Calculated properties

monoclinic hafnium(IV) oxide (P21/c), Ta on the Hf site complexed with N on the O site (Ta_Hf–N_O), charge -1, spin 1/2, on the O site with 4 Hf at a mean 2.20 Å, about C1 symmetry, nucleus: Hf with 6 O at 2.05 to 2.26 Å and 1 N at 2.12 Å, 3.34 Å from the atom with the most spin | r2SCAN on HSE06 geometries | Voronoi atomic spin population ρ 0.013 electrons